Computed values

With r2SCAN+rVV10, we obtain for glassy As$_{14}$Sb$_{16}$Se$_{70}$ a mean coordination of 2.320.

With r2SCAN+rVV10, we obtain for glassy As$_{16}$Sb$_{16}$Se$_{15}$S$_{53}$ a mean coordination of 2.345 and a formation energy of -0.085 eV/atom.

Calculations on glassy Sb$_{15}$Se$_{74.8}$S$_{10.2}$ with a learned potential (remark: the network and its density may be an artifact of the potential) yield a mean coordination of 2.177.

Calculations on glassy Sb$_{25}$Se$_{44}$S$_{31}$ with r2SCAN+rVV10 yield a mean coordination of 2.305 and a formation energy of -0.083 eV/atom.

With r2SCAN+rVV10, we obtain for amorphous Sb16Se49S30Te5 a mean coordination of 2.185 and a formation energy of -0.011 eV/atom.

Calculations on glassy Sb$_{24}$S$_{76}$ with r2SCAN+rVV10 yield a mean coordination of 2.260 and a formation energy of -0.092 eV/atom.

Calculations on amorphous Sb23As9Se68 with a learned potential (remark: the network and its density may be an artifact of the potential) yield a mean coordination of 2.446.

With a learned potential, we obtain for amorphous Sb18Si17Se33.1S31.9 (remark: the network and its density may be an artifact of the potential) a mean coordination of 2.554.